Computed values

attack of two HF molecules in water that cleaves the Si–O bond of Si(OSiH3)3-OSiH3 (a molecular model of SiO2), 3 further explicit waters, etchant at 1 mol/L, its parts already together, associative path by ωB97M-V/SMD//B3LYP-D4 (remark: this method missed its lab check) → electronic energy of the reactant complex relative to the separated reactants -31.7 kJ/mol, electronic energy of the first transition state relative to the separated reactants (Si-F forms and H transfer) -13.9 kJ/mol, electronic energy of the first intermediate relative to the separated reactants (adduct) -25.2 kJ/mol, electronic energy of the second transition state relative to the separated reactants (H transfer) -22.7 kJ/mol, electronic energy of the second intermediate relative to the separated reactants (adduct) -27.4 kJ/mol, electronic energy of the third intermediate relative to the separated reactants (adduct) -23.4 kJ/mol
hydrolysis of the Zr–O bond in the ZrO2 cluster model Zr(OH)3-OZr(OH)3 by H2O in aqueous solution, 6 further explicit waters, in pure water, hydrolysis by ωB97M-V/SMD//B3LYP-D4 (remark: this method missed its lab check; includes the metal's uptake of water; the metal may hold too few waters; forms with a further bridge, which can be much lower, were left out) → electronic energy of the reactant complex relative to the separated reactants -168.2 kJ/mol, electronic energy of the transition state relative to the separated reactants (Zr-O breaks) -122.5 kJ/mol, electronic energy of the product complex relative to the separated reactants -139.0 kJ/mol
hydrolysis of the Si-Si bond in Si(SiH3)(OH)2-SiH3 (a cluster model of silicon) in aqueous solution, 6 further explicit waters, in pure water, associative path by ωB97M-V/SMD//B3LYP-D4 (remark: this method missed its lab check) → electronic energy of the reactant complex relative to the separated reactants -54.0 kJ/mol, electronic energy of the first transition state relative to the separated reactants (Si-O forms and H transfer) 17.0 kJ/mol, electronic energy of the first intermediate relative to the separated reactants (adduct) 12.6 kJ/mol, electronic energy of the second transition state relative to the separated reactants (Si-Si breaks) 26.7 kJ/mol, electronic energy of the second intermediate relative to the separated reactants (with the bond broken and a new group on the center) 4.0 kJ/mol, electronic energy of the third transition state relative to the separated reactants (H transfer) 16.6 kJ/mol
F⁻-induced Sn–O bond scission in the SnO model cluster Sn(OH)-OSnOH in water, 3 further explicit waters, etchant at 1 mol/L, a path on which the metal first binds the new group by ωB97M-V/SMD//B3LYP-D4 (remark: this method missed its lab check; includes the metal's uptake of water; the metal may hold too few waters; forms with a further bridge, which can be much lower, were left out) → electronic energy of the reactant complex relative to the separated reactants -129.1 kJ/mol, electronic energy of the first transition state relative to the separated reactants (Sn-F forms) -109.3 kJ/mol, electronic energy of the intermediate relative to the separated reactants (with the bond whole and a new group other than water on the metal) -153.0 kJ/mol, electronic energy of the second transition state relative to the separated reactants (Sn-O breaks) -125.6 kJ/mol, electronic energy of the product complex relative to the separated reactants -132.3 kJ/mol
reaction of the OH⁻ anion with Ge(OH)3–OGe(OH)3 (model compound for GeO2) that cleaves the Ge–O linkage in water, 2 further explicit waters, etchant at 1 mol/L, associative path by ωB97M-V/SMD//B3LYP-D4 (remark: this method missed its lab check) → electronic energy of the reactant complex relative to the separated reactants -110.6 kJ/mol, electronic energy of the first transition state relative to the separated reactants (Ge-O forms and H transfer) -93.4 kJ/mol, electronic energy of the intermediate relative to the separated reactants (adduct) -128.7 kJ/mol, electronic energy of the second transition state relative to the separated reactants (Ge-O breaks) -91.0 kJ/mol, electronic energy of the product complex relative to the separated reactants -110.4 kJ/mol
cleavage of the Ti-O bond in TiF3-OSi(OH)3 (a model cluster for Ti silicate) by aqueous H3PO4, 3 further explicit waters, etchant at 1 mol/L, a path on which the metal first binds the new group by ωB97M-V/SMD//B3LYP-D4 (remark: this method missed its lab check; includes the metal's uptake of water; the metal may hold too few waters; forms with a further bridge, which can be much lower, were left out) → electronic energy of the reactant complex relative to the separated reactants -117.7 kJ/mol, electronic energy of the first transition state relative to the separated reactants (Ti-O forms) -81.4 kJ/mol, electronic energy of the first intermediate relative to the separated reactants (with the bond whole and a new group other than water on the metal) -126.6 kJ/mol, electronic energy of the second transition state relative to the separated reactants (H transfer) -101.8 kJ/mol, electronic energy of the second intermediate relative to the separated reactants (with the bond whole and a new group other than water on the metal) -114.5 kJ/mol, electronic energy of the third transition state relative to the separated reactants (Ti-O breaks) -76.4 kJ/mol
the aqueous cleavage of the Si-O bond of Si(OH)3-OSi(OH)2F (a cluster model of SiO2) by HF2⁻, 3 further explicit waters, etchant at 1 mol/L, associative path by ωB97M-V/SMD//B3LYP-D4 (remark: this method missed its lab check) → electronic energy of the reactant complex relative to the separated reactants -86.8 kJ/mol, electronic energy of the first transition state relative to the separated reactants (Si-F forms) -44.7 kJ/mol, electronic energy of the intermediate relative to the separated reactants (adduct) -68.3 kJ/mol, electronic energy of the second transition state relative to the separated reactants (Si-O breaks and H transfer) -54.6 kJ/mol, electronic energy of the product complex relative to the separated reactants -80.7 kJ/mol
Si-O scission of Si(CF3)(OH)2-OSiH3 by HF2⁻ in water, modelling a low-k film or a silane-derived monolayer, 3 further explicit waters, etchant at 1 mol/L, associative path by ωB97M-V/SMD//B3LYP-D4 (remark: this method missed its lab check) → electronic energy of the reactant complex relative to the separated reactants -61.7 kJ/mol, electronic energy of the first transition state relative to the separated reactants (Si-F forms) -61.1 kJ/mol, electronic energy of the first intermediate relative to the separated reactants (adduct) -92.1 kJ/mol, electronic energy of the second intermediate relative to the separated reactants (adduct) -68.6 kJ/mol, electronic energy of the third transition state relative to the separated reactants (Si-O breaks) -57.4 kJ/mol, electronic energy of the product complex relative to the separated reactants -108.4 kJ/mol
wet-chemical Si-Si bond oxidation by aqueous peracetic acid in a Si(OH)3-SiH2SiH3 cluster representing silicon, 3 further explicit waters, etchant at 1 mol/L, multistep oxidation by ωB97M-V/SMD//B3LYP-D4 (remark: this method missed its lab check) → electronic energy of the reactant complex relative to the separated reactants -50.1 kJ/mol, electronic energy of the first transition state relative to the separated reactants (Si-O forms and H transfer) 3.4 kJ/mol, electronic energy of the intermediate relative to the separated reactants (adduct) -11.9 kJ/mol, electronic energy of the second transition state relative to the separated reactants (Si-O forms, Si-Si breaks and O-O breaks) 4.8 kJ/mol, electronic energy of the product complex relative to the separated reactants -599.9 kJ/mol
cleavage of the Si–N bond of the silicon nitride cluster model Si(NH2)3-NH2 by H3PO4 in aqueous solution, no further explicit waters, etchant at 1 mol/L, associative path by ωB97M-V/SMD//B3LYP-D4 (remark: this method missed its lab check) → electronic energy of the reactant complex relative to the separated reactants -93.5 kJ/mol, electronic energy of the first transition state relative to the separated reactants (Si-O forms and H transfer) -74.8 kJ/mol, electronic energy of the intermediate relative to the separated reactants (adduct) -174.1 kJ/mol, electronic energy of the second transition state relative to the separated reactants (Si-N breaks) -115.3 kJ/mol, electronic energy of the product complex relative to the separated reactants -183.9 kJ/mol
HBr-induced splitting of Zn(OH)(H2O)2-SeH (ZnSe model cluster) at its Zn–Se bond under aqueous conditions, 3 further explicit waters, etchant at 1 mol/L, its parts already together, a path on which the metal first binds the new group by ωB97M-V/SMD//B3LYP-D4 (remark: this method missed its lab check; includes the metal's uptake of water; the metal may hold too few waters) → electronic energy of the reactant complex relative to the separated reactants -132.2 kJ/mol, electronic energy of the first transition state relative to the separated reactants (Zn-Br forms) -126.4 kJ/mol, electronic energy of the intermediate relative to the separated reactants (with the bond whole and a new group other than water on the metal) -152.3 kJ/mol, electronic energy of the second transition state relative to the separated reactants (Zn-Se breaks) -97.3 kJ/mol, electronic energy of the product complex relative to the separated reactants -106.5 kJ/mol
H3PO4 attack on cluster-modeled low-k organosilicate (Si(CH3)(OH)2-OSiH3) in water with Si-O bond rupture, 2 further explicit waters, etchant at 1 mol/L, associative path by ωB97M-V/SMD//B3LYP-D4 (remark: this method missed its lab check) → electronic energy of the reactant complex relative to the separated reactants -46.4 kJ/mol, electronic energy of the first transition state relative to the separated reactants (Si-O forms) 13.9 kJ/mol, electronic energy of the intermediate relative to the separated reactants (adduct) -7.4 kJ/mol, electronic energy of the second transition state relative to the separated reactants (Si-O breaks and 3 H transfers) 25.8 kJ/mol, electronic energy of the product complex relative to the separated reactants -39.6 kJ/mol
the aqueous cleavage of the Ge-Ge bond of Ge(GeH3)(OH)2-GeH3 (a cluster model of germanium) by HF, 6 further explicit waters, etchant at 1 mol/L, associative path by ωB97M-V/SMD//B3LYP-D4 (remark: this method missed its lab check) → electronic energy of the reactant complex relative to the separated reactants -55.6 kJ/mol, electronic energy of the first transition state relative to the separated reactants (Ge-F forms) -9.9 kJ/mol, electronic energy of the first intermediate relative to the separated reactants (adduct) -19.6 kJ/mol, electronic energy of the second transition state relative to the separated reactants (Ge-Ge breaks) 52.1 kJ/mol, electronic energy of the second intermediate relative to the separated reactants (with the bond broken and a new group on the center) 52.3 kJ/mol, electronic energy of the third transition state relative to the separated reactants (H transfer) 64.7 kJ/mol
reaction in water in which H2O2, acting with NH3, oxidizes the Si–Ge bond of SiH(OH)2-GeH3 (a molecular model of SiGe), 3 further explicit waters, etchant at 1 mol/L, its parts already together, multistep oxidation by ωB97M-V/SMD//B3LYP-D4 (remark: this method missed its lab check) → electronic energy of the reactant complex relative to the separated reactants -46.6 kJ/mol, electronic energy of the first transition state relative to the separated reactants (Si-O forms and H transfer) -13.2 kJ/mol, electronic energy of the intermediate relative to the separated reactants (adduct) -48.5 kJ/mol, electronic energy of the second transition state relative to the separated reactants (Ge-O forms, Si-Ge breaks, O-O breaks and 2 H transfers) -18.0 kJ/mol, electronic energy of the product complex relative to the separated reactants -518.1 kJ/mol
aqueous oxidation of the Ge-Si bond of Ge(OH)2-Si on an edge of a ten-atom cage cut from silicon and capped with H, as on a (100) face, with Si elsewhere (a cluster model of SiGe) by HO2⁻, 3 further explicit waters, etchant at 1 mol/L, multistep oxidation by ωB97M-V/SMD//B3LYP-D4 (remark: this method missed its lab check) → electronic energy of the reactant complex relative to the separated reactants -65.9 kJ/mol, electronic energy of the first transition state relative to the separated reactants (Si-O forms) -42.1 kJ/mol, electronic energy of the intermediate relative to the separated reactants (with the bond whole) -72.2 kJ/mol, electronic energy of the second transition state relative to the separated reactants (Ge-O forms, Ge-Si breaks and O-O breaks) -46.0 kJ/mol, electronic energy of the product complex relative to the separated reactants -492.7 kJ/mol
F⁻-induced W–O bond scission in the WO3 model cluster WO2(OH)-OWO2OH in water, 4 further explicit waters, etchant at 1 mol/L, a path on which the metal first binds the new group by ωB97M-V/SMD//B3LYP-D4 (remark: this method missed its lab check; includes the metal's uptake of water; the metal may hold too few waters; forms with a further bridge, which can be much lower, were left out) → electronic energy of the reactant complex relative to the separated reactants -154.1 kJ/mol, electronic energy of the first transition state relative to the separated reactants (W-F forms and H transfer) -128.6 kJ/mol, electronic energy of the first intermediate relative to the separated reactants (with the bond whole and a new group other than water on the metal) -183.1 kJ/mol, electronic energy of the second transition state relative to the separated reactants (H transfer) -124.0 kJ/mol, electronic energy of the second intermediate relative to the separated reactants (with the bond whole and a new group other than water on the metal) -160.5 kJ/mol, electronic energy of the third transition state relative to the separated reactants (W-O breaks) -139.3 kJ/mol
cleavage of the Ge–Ge bond in Ge(OH)F2-GeH3 (Ge cluster model) by HF in aqueous solution, 3 further explicit waters, etchant at 1 mol/L, associative path by ωB97M-V/SMD//B3LYP-D4 (remark: this method missed its lab check) → electronic energy of the reactant complex relative to the separated reactants -30.3 kJ/mol, electronic energy of the first transition state relative to the separated reactants (Ge-F forms and H transfer) -25.7 kJ/mol, electronic energy of the intermediate relative to the separated reactants (adduct) -43.0 kJ/mol, electronic energy of the second transition state relative to the separated reactants (Ge-Ge breaks and H transfer) 145.1 kJ/mol, electronic energy of the product complex relative to the separated reactants -33.7 kJ/mol
aqueous cleavage of the Si-O bond of SiH2(GeH3)-OH (a cluster model of SiGe) by OH⁻, 3 further explicit waters, etchant at 1 mol/L, associative path by ωB97M-V/SMD//B3LYP-D4 (remark: this method missed its lab check) → electronic energy of the reactant complex relative to the separated reactants -74.2 kJ/mol, electronic energy of the first transition state relative to the separated reactants (Si-O forms) -27.9 kJ/mol, electronic energy of the intermediate relative to the separated reactants (adduct) -67.0 kJ/mol, electronic energy of the second transition state relative to the separated reactants (Si-O breaks and H transfer) -30.3 kJ/mol, electronic energy of the product complex relative to the separated reactants -74.1 kJ/mol
the aqueous cleavage of the Si-Si bond of Si(SiH3)(OH)2-SiH3 (a cluster model of silicon) by HF2⁻, 2 further explicit waters, etchant at 1 mol/L, associative path by ωB97M-V/SMD//B3LYP-D4 (remark: this method missed its lab check) → electronic energy of the reactant complex relative to the separated reactants -45.3 kJ/mol, electronic energy of the first transition state relative to the separated reactants (Si-F forms and 2 H transfers) -6.7 kJ/mol, electronic energy of the first intermediate relative to the separated reactants (adduct) -33.0 kJ/mol, electronic energy of the second transition state relative to the separated reactants (Si-Si breaks) -6.0 kJ/mol, electronic energy of the second intermediate relative to the separated reactants (with the bond broken and a new group on the center) -17.8 kJ/mol, electronic energy of the third transition state relative to the separated reactants (3 H transfers) -11.7 kJ/mol
aqueous cleavage of the Si-O bond of Si(OH)3-OGe(OH)3 (a cluster model of SiGe's oxide) by HF with HCl, 3 further explicit waters, etchant at 1 mol/L, its parts already together, associative path by ωB97M-V/SMD//B3LYP-D4 (remark: this method missed its lab check) → electronic energy of the reactant complex relative to the separated reactants -70.6 kJ/mol, electronic energy of the first transition state relative to the separated reactants (Si-F forms) -34.9 kJ/mol, electronic energy of the first intermediate relative to the separated reactants (adduct) -65.5 kJ/mol, electronic energy of the second transition state relative to the separated reactants (H transfer) -52.8 kJ/mol, electronic energy of the second intermediate relative to the separated reactants (adduct) -73.4 kJ/mol, electronic energy of the third transition state relative to the separated reactants (Si-O breaks) -70.9 kJ/mol
the aqueous cleavage of the Ge-O bond of Ge(OH)3-OSiH3 (a cluster model of SiGe's oxide) by water, 2 further explicit waters, in pure water, associative path by ωB97M-V/SMD//B3LYP-D4 (remark: this method missed its lab check) → electronic energy of the reactant complex relative to the separated reactants -44.6 kJ/mol, electronic energy of the first transition state relative to the separated reactants (Ge-O forms) -30.0 kJ/mol, electronic energy of the first intermediate relative to the separated reactants (adduct) -39.4 kJ/mol, electronic energy of the second transition state relative to the separated reactants (2 H transfers) -4.2 kJ/mol, electronic energy of the second intermediate relative to the separated reactants (adduct) -5.1 kJ/mol, electronic energy of the third transition state relative to the separated reactants (2 H transfers) -1.2 kJ/mol
the aqueous cleavage of the Si-N bond of SiF2-NH in the ring SiF2NH(SiH2NH)3 (a cluster model of silicon nitride) by H3PO4, 3 further explicit waters, etchant at 1 mol/L, associative path by ωB97M-V/SMD//B3LYP-D4 (remark: this method missed its lab check) → electronic energy of the reactant complex relative to the separated reactants -38.1 kJ/mol, electronic energy of the first transition state relative to the separated reactants (Si-O forms and H transfer) -18.6 kJ/mol, electronic energy of the first intermediate relative to the separated reactants (adduct) -85.6 kJ/mol, electronic energy of the second intermediate relative to the separated reactants (adduct) -82.6 kJ/mol, electronic energy of the second transition state relative to the separated reactants (Si-N breaks) -46.0 kJ/mol, electronic energy of the product complex relative to the separated reactants -121.4 kJ/mol
the aqueous cleavage of the Si-N bond of Si(OSiH3)2(NH2)-NHSiH3 (a cluster model of silicon oxynitride) by HF with HCl, 3 further explicit waters, etchant at 1 mol/L, its parts already together, associative path by ωB97M-V/SMD//B3LYP-D4 (remark: this method missed its lab check) → electronic energy of the reactant complex relative to the separated reactants -86.0 kJ/mol, electronic energy of the first transition state relative to the separated reactants (Si-F forms and H transfer) -83.8 kJ/mol, electronic energy of the first intermediate relative to the separated reactants (adduct) -134.6 kJ/mol, electronic energy of the second transition state relative to the separated reactants (H transfer) -118.6 kJ/mol, electronic energy of the second intermediate relative to the separated reactants (adduct) -142.3 kJ/mol, electronic energy of the third transition state relative to the separated reactants (Si-O forms) -134.8 kJ/mol
the aqueous cleavage of the Sc-O bond of Sc(OH)2(H2O)-OSc(OH)2(H2O) (a cluster model of Sc2O3) by HF2⁻, 3 further explicit waters, etchant at 1 mol/L, a path on which the metal first binds the new group by ωB97M-V/SMD//B3LYP-D4 (remark: this method missed its lab check; includes the metal's uptake of water; the metal may hold too few waters; forms with a further bridge, which can be much lower, were left out) → electronic energy of the reactant complex relative to the separated reactants -171.7 kJ/mol, electronic energy of the first transition state relative to the separated reactants (Sc-F forms) -154.2 kJ/mol, electronic energy of the second transition state relative to the separated reactants (Sc-F forms) -191.5 kJ/mol, electronic energy of the third transition state relative to the separated reactants (Sc-O breaks) -190.6 kJ/mol